Simulation summary

CCSD(T) with measured sublimation enthalpies and rev-vdW-DF2's formation energy of the solid gives the reaction NiCl2(g) + SiH3Cl(g) → NiSi(s) + Cl2(g) + H2(g) + HCl(g) a Δ$_{r}$H(298 K) of 0.06 eV.
ωB97M-V with measured sublimation enthalpies predicts that the reaction Rh(acac)3(g) + 15/2 H2(g) → Rh(s) + 6 CO(g) + 9 CH4(g) (acac: acetylacetonate) (remark: this method missed its lab check) has a Δ$_{r}$H(298 K) of -2.96 eV.
ωB97M(2) with measured sublimation enthalpies predicts that the reaction Ru(acac)3(g) + 9/2 N2H4(g) → Ru(s) + 9 HCN(g) + 6 CO(g) + 15 H2(g) (acac: acetylacetonate) (remark: the same calculation in ωB97M-V missed its lab check) has a Δ$_{r}$H(298 K) of 12.64 eV.
CCSD(T) with measured sublimation enthalpies predicts that the reaction MoOF4(g) + 3 CH3CH2OH(g) → Mo(s) + 3 CH3CHO(g) + H2O(g) + 4 HF(g) has a Δ$_{r}$H(298 K) of 1.70 eV.
ωB97M-V with measured sublimation enthalpies and rev-vdW-DF2's formation energy of the solid predicts that the reaction Mo(N(CH3)2)4(g) + 2 SiH3N(CH3)2(g) → MoSi2(s) + 6 HN(CH3)2(g) (remark: this method missed its lab check) has a Δ$_{r}$H(298 K) of -3.48 eV.
ωB97M(2) with measured sublimation enthalpies and rev-vdW-DF2's formation energy of the solid predicts that the reaction Co(acac)2(g) + 2 SiH3CH3(g) → CoSi2(s) + 2 C2H4(g) + 2 C2H2(g) + 4 CO(g) + 7 H2(g) (acac: acetylacetonate) (remark: the same calculation in ωB97M-V missed its lab check) has a Δ$_{r}$H(298 K) of 8.90 eV.
ωB97M(2) with measured sublimation enthalpies gives the reaction Ir(C2H4)2Cp(g) + 37/4 O2(g) → Ir(s) + C2H4(g) + 7 CO2(g) + 9/2 H2O(g) (remark: the same calculation in ωB97M-V missed its lab check) a Δ$_{r}$H(298 K) of -40.19 eV.
CCSD(T) with measured sublimation enthalpies and rev-vdW-DF2's formation energy of the solid predicts that the reaction Ti(CH3)2Cp2(g) + Si2Cl6(g) + 7 H2(g) → TiSi2(s) + 6 C2H4(g) + 6 HCl(g) has a Δ$_{r}$H(298 K) of 5.11 eV.